DFT results

cubic yttria (Ia-3, cubic), hafnium–nitrogen complex (HfY–NO), charge +1, C1 symmetry, local vibrational mode: the only one, mainly a stretch of Hf-N; r²SCAN (remark: may lie within the host's longitudinal optical band); angle of the motion from a ⟨111⟩ direction (for the defect's N) 19 degrees